{"compound": "La₄GaSb", "space_group": "C2/c", "method": "HSE06", "calculated E_gap [eV]": 0.00}
{"compound": "ZrPd₁₄Au", "space_group": "P4/mmm", "system": "neutral Zr-on-Pd antisite (site 5 of 5), 32-site supercell", "method": "HSE06", "density of electronic states g(E) within roughly 0.4 eV on either side of the Fermi level [states/eV per atom]": 0.503}
{"compound": "CoFe₂Se₄", "space_group": "C2/m", "method": "PBEsol", "cell volume per atom [Å^3/atom]": 15.3}
{"compound": "CaCo₄P₂", "space_group": "P4₂/mnm", "system": "neutral Co-site vacancy, supercell size: 28 atoms, reference: pure elements", "method": "r2SCAN", "remark": "doubtful: the cells may be in different spin or electronic states, so their differences needn't come from the stated change", "E_f [eV]": 0.62}
{"compound": "WIr₃(111) slab", "space_group": "Pm-3m", "system": "slab thickness = 6.7 Å", "method": "WC", "electron work function [eV]": 5.43}
{"compound": "Pt₆Cu₅As", "space_group": "Immm", "system": "neutral Pt-on-Cu antisite (site 1 of 3), 36-site supercell", "method": "BEEF-vdW", "density of electronic states g(E) within roughly 0.4 eV on either side of the Fermi level [states/eV per atom]": 0.484}
{"compound": "Hf₃Ir₃GaGe₂(10-10) slab", "space_group": "P-62m", "system": "slab thickness = 22.5 Å", "method": "r2SCAN", "electron work function [eV]": 4.12}
{"compound": "Na₉TaV₂Te₁₂", "space_group": "P3m1", "method": "r2SCAN", "heat of formation [eV/atom]": -0.74}